First-principles data

tetragonal Ga₃AlN₄ (I-42m), neutral Ga-on-Al antisite defect (Ga_Al), 32-atom simulation cell
functional: DD-RSH-CAM
calculated largest eigenvalue gap in the neighborhood of the Fermi level: 3.993 eV
calculated E_gap (HOMO-LUMO): 3.993 eV
observed: Al0.25Ga0.75N (alloy): optical gap 4.2 eV (film, nanostructure, 10 K, approximate absorption edge, waveguide layer in GaN quantum dot heterostructure, photoluminescence excitation)

monoclinic Cu₄Zn₂SnGeSeS₃Te₄ (Cm)
functional: PET-OMat-S (machine-learned potential)
transverse acoustic velocity v_T in polycrystalline form: 2.086 km/s
Θ_D (elastic): 239.3 K